Calculated properties

Compound	Symmetry	Theory	Remark	Result
cubic LaP (100) grown on cubic RbMnF3 (100)	-	r²SCAN+rVV10 with HSE06 band edges	-	valence offset (film less substrate) 3.10 eV; conduction offset (film less substrate) -2.31 eV
N solute in Cu at 750 K	-	r²SCAN	-	free energy of segregation to grain boundaries -0.586 eV; segregation energy at the deepest site -0.872 eV; volume added per dissolved atom 9.88 Å³
Bi (0001)/ZrO2 (−111) (baddeleyite type)	-	r²SCAN+rVV10	-	spacing 2.29 Å
NiSi2 (111) contact to 1L-PtS2	-	r²SCAN+rVV10 with HSE06 band edges	this method failed a lab check: a barrier's change between two contacts, against spectra	electron barrier 0.956 eV; hole barrier 1.69 eV
IrSi on AlGaSb2(001)	-	r²SCAN	-	interface energy 0.710 J/m²
D03 Fe3Ga	Fm-3m	r²SCAN	-	formation energy -0.1 eV/atom
NiSi2/CdSe (0001) interface	-	r²SCAN with HSE06 band edges	this method failed a lab check: a barrier's change between two contacts on one III–V crystal; this method failed a lab check: a barrier's change between two nitrides or other such compounds on Si or Ge	electron barrier 0.0151 eV; hole barrier 1.40 eV
α-SnWO4 (010) grown on orthorhombic CaNb2O4 (010)	-	r²SCAN+rVV10 with HSE06 band edges	-	valence offset (film less substrate) -1.79 eV; conduction offset (film less substrate) -2.11 eV
tetragonal SnO (001) grown on cubic Ar (100)	-	r²SCAN+rVV10 with HSE06 band edges	-	valence offset (film less substrate) 6.64 eV; conduction offset (film less substrate) -3.53 eV
Pnma Ni2Si(101) on R-3m Bi2GeTe4(0001)	-	r²SCAN+rVV10	this method failed a lab check: work of separation	work of separation 1.16 J/m²
pyrite-type RuTe2 (100) grown on tetragonal BaTiO3 (100)	-	r²SCAN+rVV10 with HSE06 band edges	-	valence offset (film less substrate) 1.54 eV; conduction offset (film less substrate) -1.04 eV
trigonal BaMg2As2 (0001)/trigonal La2O2S (0001), coincidence cell 3	-	r²SCAN+rVV10	-	work of separation 0.922 J/m²; shortest distance across 2.02 Å; interface dipole 0.953 eV
a-SiO2/a-HfO2 heterostructure with a ternary oxide interlayer of 75 cation% Ge and 25 cation% Al	-	r²SCAN	a learned potential made the glass	threshold shift 0.017 V; added thickness 2.52 Å; energy per cation from its crystalline oxide 0.375 eV
cubic Ti2C (100)/cubic TaC (100)	-	r²SCAN+rVV10	-	work of separation 4.68 J/m²; shortest distance across 2.09 Å; contact potential 0.0778 eV
Mg solute in Al at 650 K	-	r²SCAN	-	free energy of segregation to grain boundaries -0.316 eV; segregation energy at the deepest site -0.421 eV; volume added per dissolved atom 5.55 Å³
hexagonal Ta4AlC3 (0001)/orthorhombic Cu3Sn (100)	-	r²SCAN+rVV10	-	work of separation 3.70 J/m²; shortest distance across 2.59 Å; contact potential 0.172 eV